According to DD-PBE0 on HSE06 geometries, substitutional copper on the hafnium site in HfSiO4 (space group I41/amd) (charge -2, spin 1/2, about C2v symmetry, nucleus: O with 1 Si at 1.62 Å, 1 Cu at 2.06 Å and 1 Hf at 2.19 Å, 2.06 Å from the atom with the most spin, mean of 2 alike) has an a_iso(¹⁷O) of -44.8 MHz, an axial component of the ¹⁷O hyperfine tensor, (A∥ − A_iso)/2 of -6.54 MHz, a quadrupolar coupling constant χ of oxygen-17 of 3.48 MHz and a spin-up minus spin-down electron count in the atom's Voronoi cell of 0.035 electrons.
At the rev-vdW-DF2 level, an ordered monolayer of the carboxylic acid C11H5F17O2 (R-COOH → RCOO* + ½ H2, R = 1H,1H,2H,2H-perfluorodecyl) on pristine Re(0001) (2.54 molecules per nm², 1 per cell) (remark: this kind of calculation missed its lab check) shows a height of the monolayer's topmost atom above that of the uncoated surface, excluding hydrogen atoms of 11.8 angstrom.
At the r2SCAN meta-GGA level, In-Ga-O in the amorphous phase (In:Ga at. ratio 2:1) (defect-free) (remark: such values missed their lab check; a learned potential made the glass) shows a mean size of the quadrupole coupling C_Q of ⁷¹Ga, highest of 8 quenched samples of 19.4 MHz and a 1σ inter-sample scatter of the mean ⁷¹Ga NQCC magnitude, C_Q, over 8 quenched models of 1.5 MHz.
At the level of a mean-field microkinetic model on optB88-vdW//rev-vdW-DF2 (worse than guessing on published processes), thermal ALD of MoSi2 on Mo/Si-terminated tetragonal MoSi2(110) from Mo(C6H6)2, then SiH3CH3 (doses: 10 Pa for 2 s then 100 Pa for 10 s, with 5 s purges) (remark: this model missed its lab check; the model has no sink for the precursor's carbon, so any that stays limits growth; no growth of MoSi2, with solid C favoured; that may be false, as this functional puts deposition too far uphill) shows a net areal density of Mo atoms added per cycle at 100 °C of 0.00 atoms/nm², a net areal density of Si atoms added per cycle at 100 °C of 0.00 atoms/nm², a net areal density of Mo atoms added per cycle at 200 °C of 0.00 atoms/nm², a net areal density of Si atoms added per cycle at 200 °C of 0.00 atoms/nm², a net areal density of Mo atoms added per cycle at 300 °C of 0.00 atoms/nm² and a net areal density of Si atoms added per cycle at 300 °C of 0.00 atoms/nm².
At the r2SCAN meta-GGA level, amorphous Ta50N32O18 with one Ta atom replaced by La (mean over sites) (remark: not checked against measurements; a learned potential made the glass) shows an E_f of the substitutional defect relative to bulk La and bulk Ta of 1.20 eV.
According to HISS, a regular near-interface C-C bond in SiO2/polar-face 4H-SiC (model 4) (1.1 Å into the 4H-SiC from interface 1, the Si face, (0001), of 4H-SiC against SiO2, total charge 0, reaction: C-C + H2S → C-SH + H-C) (remark: one path at one site in one model; an end point may not be fully relaxed; more than one step, with one saddle converged; not checked against measurements) has an activation energy of the forward reaction of 3.39 eV.
According to RPBE//r2SCAN+rVV10, the etch step (*O)2SiF2 + HF(g) + NH3(g) → (*O)SiF3 + *OH + NH3(g) (HF breaking the Si-O back bond, with NH3 as the proton's relay) on amorphous SiO2 with an OH coverage of 4.1 nm⁻² (at a site where one Si atom starts bonded to F at 1.58, F at 1.58, O at 1.59, O at 1.61 Å, 1.45 nm² cell) (remark: r2SCAN+rVV10 missed its lab check on barriers; a barrierless path may exist; a higher saddle may lie on the way; one patch of a glass that a learned potential made; one site of one small amorphous model; the reference surface relaxed to a lower form; the saddle covers only a later part of the step; the surface is metastable, as it has a lower form) has an activation barrier relative to the adsorbed state of 0.58 eV and a relative energy of the transition state, with the separated reactants as zero of -0.40 eV.
According to detailed balance with unit sticking on r2SCAN+rVV10//rev-vdW-DF2, Hf(N(CH3)2)3Cp adsorbed on Si-terminated HfSi(210) (axes b < c < a) (remark: the same calculation in rev-vdW-DF2 missed its lab check on binding energies) has a log₁₀ of the desorption rate coefficient in s⁻¹ at 200 °C of 2.3, a log₁₀ of the desorption rate coefficient in s⁻¹ at 300 °C of 5.5 and a log₁₀ of the desorption rate coefficient in s⁻¹ at 400 °C of 7.7.
At the r2SCAN+rVV10 level, B1-phase Zn0.67Mg0.33O with Ca occupying 8.33% of cation sites (stress-free, one quasi-random Zn28Mg16Ca4O48 cell) (remark: this method missed its lab check) shows an energy relative to the wurtzite-type (B4) structure of -18.8 meV per formula unit.
According to r2SCAN+rVV10, a single In adatom on the Zn(0001) surface has a shortest interatomic distance to Zn at the equilibrium adsorption site (lowest in energy) of 2.88 angstrom, a z_ad − z_top(clean) at the lowest-energy site of 2.34 angstrom, a Bader charge q in the most favorable site of 0.29 e and an abs(m_s) of the adatom from Hirshfeld partitioning, lowest-energy adsorption site of 0.00 μ_B.
At the HSE06 on r2SCAN geometries level, an O atom (bonded to 2 Ga and 2 Zn at 1.88 to 2.06 Å) in In-Ga-Zn oxide (amorphous, 2:3:1 metal atomic ratio) (defect-free, quenched sample 5) (remark: such values missed their lab check; a learned potential made the glass) shows a C_Q (e²qQ/h) of ¹⁷O of 1.45 MHz.
At the DFT-LDA level, Be-doped layered hexagonal ZnO (8.33% of cation sites, layers held flat) (clamped to the wurtzite phase's (0001) plane at +3% biaxial strain, one quasi-random Zn44Be4O48 cell) (remark: not checked against measurements) shows a ΔE vs. wurtzite film of 142.8 meV per formula unit.
According to r2SCAN+rVV10//rev-vdW-DF2, the CCHCH2CHCCHCO* fragmentation step giving CHCCHCH2CHC* + CO* on an Pt(111) slab (remark: not checked against measurements) has a Δ_rE for separately adsorbed species of -0.38 eV.
According to r2SCAN + Landauer transport, Al at the (114)[1-10] Σ9 STGB of fcc Ir (substituting for Ir, 3.19 solute atoms per nm²) (remark: this method missed its lab check on pure metals' clean boundaries; a lower structure may exist; may not be converged) has a change in specific resistance relative to the clean grain boundary of 0.107 fΩ m², a specific resistance of 0.657 fΩ m², a mean electron reflection probability of 57.4 % and a Landauer–Büttiker conductance per unit area of 0.8741 ×10¹⁵ S/m².
At the r2SCAN+rVV10 level, a C atom (bonded to 3 H and Pt) of intact adsorbed Pt(MeCp)Me3 on pristine Mo(110) (coverage 0.89 per nm²) (remark: partly dissociated, with a bond stretched by over 18%) shows a shortest C–H bond of 1.09 angstrom, a maximum bond distance r_max(C–H) of 1.10 angstrom and a perpendicular height above the outermost heavy atom of the adsorbate-free substrate of 3.0 angstrom.
According to LAK on r2SCAN geometries, GaN (P63mc) with In on 1.39% of the Ga sites (6.1×10²⁰ cm⁻³) (periodic array of neutral dopants, at the undoped r2SCAN lattice, no spin-orbit coupling) (remark: not checked against measurements) has an Ω_cell × rms electron–dopant matrix element M_kk′ for k and k′ 0.40 Å⁻¹ apart at 0.65 eV from the band edge of 46 eV Å³.
According to LC-ωPBE-D3(BJ)/SMD//B3LYP-D4 with no outer waters, the aqueous conversion of [Y(C6H6O7)(H2O)5]⁺ (square antiprismatic, singlet, ligand bound by 1 alcohol OH and 2 carboxyl O, protonated at carboxyl O and coordinated alcohol O) to [Y(C6H6O7)(H2O)6]⁺ (square antiprismatic, singlet, ligand bound by 2 carboxyl O, protonated at alcohol O and carboxyl O) (balanced by liquid water; ligand, in any protonation state: citrate) (remark: not checked against measurements) has a ΔG° at 25 °C of 15.7 kJ mol⁻¹.
According to HSE06 on r2SCAN geometries, an O atom (bonded to 1 In and 3 Zn; 3.07 Å from the defect) at an O vacancy holding one H (charge -1; as H on metal; the missing O was bonded to 4 Zn; nearest metals Zn at 1.7 Å, Zn at 1.8 Å, Zn at 1.9 Å, Zn at 2.1 Å and Zn at 3.2 Å) in amorphous In-Zn oxide (In:Zn = 1:5) (remark: such values missed their lab check; a learned potential made the glass; it may ionize in a larger cell; metals trap two of the electrons, and in HSE06 such forms are almost never as stable as charge +1; the sign means little, as η is near 1) has a C_Q (e²qQ/h) of ¹⁷O of 1.43 MHz.
According to HISS, O interstitial in an amorphous Ga-Zn mixed oxide (Ga:Zn = 1:1 by moles of metal) (at a site where it rests at charge 0 as a peroxide ion, with O bonded to Zn at 1.96 Å, Zn at 2.07 Å, and O bonded to Zn at 2.03 Å, Zn at 2.16 Å, Zn at 2.19 Å, Zn at 2.42 Å) (remark: a learned potential made the glass; not checked against measurements, and a related check on crystals missed; a single hole may be bound too weakly; one site in one model; may include the glass's own relaxation; a lower form of another sort isn't counted) has an effective U of the defect of -1.22 eV.
According to PBEsol on r2SCAN geometries, interstitial H (3.0 Å into the electrode from the electrode's outer plane that the polarization points towards; nearest its centre are H at 0.0 Å, W at 1.8 Å and W at 1.9 Å) in a stack of o-phase Hf0.5Zr0.5O2 with W(001) top and bottom electrodes (remark: atoms' shifts narrowly missed their lab check; one small model of the interface) has a mean initial-state W 4f core-electron binding energy shift (ΔCEBE) induced by the defect on 5 atoms lying 3.6 Å from its centre of 0.01 eV, a defect-induced initial-state W 4f CLS of a single atom at 3.7 Å from the centre of the defect of 0.02 eV and a defect-induced initial-state W 4f CLS of a single atom at 3.8 Å from the centre of the defect of 0.02 eV.
At the r2SCAN meta-GGA level, the nearest metal to an H on metal at an O vacancy holding one H (charge +1) in In-Ga-Zn oxide (amorphous, 2:1:3 metal atomic ratio) (remark: such values missed their lab check; a learned potential made the glass; some sites include a lasting rearrangement of the glass) shows a mean absolute ⁶⁷Zn quadrupolar coupling constant C_Q over 10 sites where that atom is Zn of 19.4 MHz, an unsigned ⁶⁷Zn QCC (C_Q), min. over 10 Zn sites of 9.1 MHz, a greatest magnitude of C_Q = e²qQ/h for ⁶⁷Zn among 10 sites where the species is Zn of 29.3 MHz and a ⁶⁷Zn C_Q magnitude std. dev. (1σ, 10 Zn sites) of 7.0 MHz.
At the r2SCAN ΔSCF on HSE06 geometries level, a Ga atom (bonded to 4 O at 1.89 to 2.01 Å and 1 S at 2.24 Å; bonded to the added S; 0.7 Å into the amorphous InGaZnO4 from the interface) at an O vacancy with added S (charge 0; 2.6 Å into the amorphous InGaZnO4 from the interface) in a stack of bilayer of a-Al2O3 on top of a-InGaZnO4 (remark: atoms' shifts narrowly missed their lab check; one small model of the interface) shows a ΔBE (Ga 2p, same atom, with defect minus without) of 0.09 eV.
According to binary-encounter-Bethe (BEB) theory on G0W0 levels//ωB97X-D3(BJ), gaseous Zr(OiPr) (name: isopropoxozirconium) (remark: not checked against measurements) has a Maxwellian EII rate coefficient at kT_e = 2 eV of 3.9e-15 m³/s, a Maxwellian EII rate coefficient at kT_e = 3 eV of 1.5e-14 m³/s, a Maxwellian EII rate coefficient at kT_e = 5 eV of 5.2e-14 m³/s and a Maxwellian EII rate coefficient at kT_e = 10 eV of 1.7e-13 m³/s.
According to HSE06 on r2SCAN geometries, an In atom (bonded to 6 O; 3.54 Å from the defect) at interstitial H (charge -1; as H on metal; nearest metals Ga at 1.6 Å, In at 2.0 Å, In at 3.1 Å, In at 3.3 Å and In at 3.4 Å) in In-Ga-Zn oxide (amorphous, 4:1:1 metal atomic ratio) (remark: such values missed their lab check, which had only other elements; a learned potential made the glass; usually not the lowest form at this charge; includes a lasting rearrangement of the glass) has a C_Q(¹¹⁵In) of 115 MHz.